According to DFT (r2SCAN), Mo at infinite dilution in B82-Zr2Al [#194] (remark: it replaces Zr; with a chemical potential of -0.03 eV for the replaced atom) has a heat of solution from its element of 0.59 eV.
At the DFT (r2SCAN) level, Ga at infinite dilution in η-AuSn4 [#68] (remark: it replaces Sn; with a chemical potential of 0.0 eV for the replaced atom) shows a heat of solution from its element of -0.05 eV.
At the DFT (r2SCAN) level, Rh at infinite dilution in TiTaC2 [#123] (remark: it replaces Ti; with a chemical potential of -2.14 eV for the replaced atom) shows a heat of solution from its element of 2.26 eV.
At the DFT (r2SCAN) level, a dilute Ga solute in MnP-type PdSi [Pnma] (remark: it replaces Si; with a chemical potential of 0.0 eV for the replaced atom) shows a heat of solution from its element of -0.46 eV.
At the DFT (r2SCAN) level, a dilute Ni solute in B20 CoSi [P213] (remark: it replaces Co; with a chemical potential of -0.71 eV for the replaced atom) shows a heat of solution from its element of -0.81 eV.
According to DFT (r2SCAN), Co at infinite dilution in body-centered tetragonal indium (remark: it replaces In) has a heat of solution from its element of 1.58 eV, a heat of solution at saturation of 1.62 eV, a change of volume of -19.4 Å³ per solute atom and a solute moment of 2.0 μB.
According to DFT (r2SCAN), As at infinite dilution in Cu2Sb-type manganese aluminum germanide (remark: it replaces Ge; with a chemical potential of 0.0 eV for the replaced atom) has a heat of solution from its element of -0.09 eV.
At the DFT (r2SCAN) level, a dilute Cr solute in Al3TiN4 [Pm-3m] (remark: it replaces Al; with a chemical potential of -2.23 eV for the replaced atom) shows a heat of solution from its element of -1.77 eV.
According to DFT (r2SCAN), Si at infinite dilution in Pd3S [#63] (remark: it replaces S; with a chemical potential of -1.05 eV for the replaced atom) has a heat of solution from its element of -1.24 eV.
According to DFT (r2SCAN), Rh at infinite dilution in Ni3Sn4 [#12] (remark: it replaces Ni; with a chemical potential of -0.42 eV for the replaced atom) has a heat of solution from its element of -1.00 eV.
At the DFT (r2SCAN) level, Ca at infinite dilution in Sc3PtSi3 [#62] (remark: it replaces Sc; with a chemical potential of -1.75 eV for the replaced atom) shows a heat of solution from its element of -0.73 eV.
At the DFT (r2SCAN) level, Ni at infinite dilution in NbCoAs [#62] (remark: it replaces Co; with a chemical potential of 0.0 eV for the replaced atom) shows a heat of solution from its element of -0.14 eV.